According to rev-vdW-DF2, manganous bromide (P4_2/mnm, no. 136) (remark: not the ground state; without LO-TO splitting) has a highest optical phonon frequency at Γ of 186 cm^-1.